Calculated properties

With DFT-r2SCAN, we obtain for CsLi2BS3 (Pnma) a rigidity modulus of 12 GPa and a modulus of elasticity in tension of 32 GPa. Calculations on InSiS3 (P-31m) with DFT-r2SCAN yield a rigidity modulus of 15 GPa and a modulus of elasticity in tension of 37 GPa. Calculations on ZrSe₂S (No. 11) with r2SCAN+rVV10 yield a rigidity modulus of 23 GPa and a modulus of elasticity in tension of 59 GPa. Calculations on FeCo₃Ni₃ intermetallic (No. 176) with DFT-r2SCAN yield a rigidity modulus of 102 GPa and a modulus of elasticity in tension of 265 GPa. Calculations on Mg₂CdN₂ (magnesium cadmium nitride) (No. 139) with DFT-r2SCAN yield a rigidity modulus of 54 GPa and a modulus of elasticity in tension of 139 GPa. Calculations on Nb4SiC2 (Cmcm) with DFT-r2SCAN yield a rigidity modulus of 120 GPa and a modulus of elasticity in tension of 308 GPa. Calculations on Sr2CaTeO6 (P21/c) with DFT-r2SCAN yield a rigidity modulus of 65 GPa and a modulus of elasticity in tension of 165 GPa. Calculations on langasite-type Sr₃Fe₃SbSi₂O₁₄ with r2SCAN+U yield a rigidity modulus of 35 GPa and a modulus of elasticity in tension of 93 GPa. With DFT-r2SCAN, we obtain for ZrVW intermetallic (No. 74) a rigidity modulus of 49 GPa and a modulus of elasticity in tension of 136 GPa. Calculations on Na₃MoN₃ (sodium molybdenum nitride) (No. 9) with DFT-r2SCAN yield a rigidity modulus of 30 GPa and a modulus of elasticity in tension of 76 GPa. With DFT-r2SCAN, we obtain for cubic strontium tin oxide (No. 221) a rigidity modulus of 102 GPa and a modulus of elasticity in tension of 254 GPa. With DFT (LDA), we obtain for Y4Mg3Ir2 (P2/m) a rigidity modulus of 26 GPa and a modulus of elasticity in tension of 68 GPa. With DFT-r2SCAN, we obtain for Ti₄ON₃ (No. 221) a rigidity modulus of 177 GPa and a modulus of elasticity in tension of 440 GPa. Calculations on CeIrSi₃ (cerium iridium silicide) (No. 107) with DFT-r2SCAN yield a rigidity modulus of 71 GPa and a modulus of elasticity in tension of 180 GPa. Calculations on Ti₅Te₄ (titanium telluride) (No. 87) (NM calculation) with DFT-r2SCAN yield a rigidity modulus of 33 GPa and a modulus of elasticity in tension of 85.5 GPa. With DFT-PBEsol, we obtain for Y₆As₅ (yttrium arsenide) (No. 12) a rigidity modulus of 47 GPa and a modulus of elasticity in tension of 115 GPa. With DFT-r2SCAN, we obtain for Sr₂AgAl₃ intermetallic (No. 8) a rigidity modulus of 27 GPa and a modulus of elasticity in tension of 67 GPa. Calculations on ScCrC₂ (scandium chromium carbide) (No. 59) with DFT-r2SCAN yield a rigidity modulus of 142 GPa and a modulus of elasticity in tension of 346 GPa. Calculations on pyrite-type SiN₂ with DFT-r2SCAN yield a rigidity modulus of 369 GPa and a modulus of elasticity in tension of 820 GPa. Calculations on CaLa₄Si₃O₁₃ (No. 173) with DFT-r2SCAN yield a rigidity modulus of 54 GPa and a modulus of elasticity in tension of 142 GPa. Calculations on Bi₄(P₂Se₆)₃ (No. 2) with r2SCAN+rVV10 yield a rigidity modulus of 15 GPa and a modulus of elasticity in tension of 37 GPa. Calculations on CaRu2P2 (I4/mmm) with r2SCAN+rVV10 yield a rigidity modulus of 90 GPa and a modulus of elasticity in tension of 214 GPa. Calculations on Y₃Ge₃Si₂ (No. 43) with DFT-r2SCAN yield a rigidity modulus of 57 GPa and a modulus of elasticity in tension of 140 GPa. With r2SCAN+rVV10, we obtain for HfTaSe (hafnium tantalum selenide) (No. 129) a rigidity modulus of 53 GPa and a modulus of elasticity in tension of 130 GPa.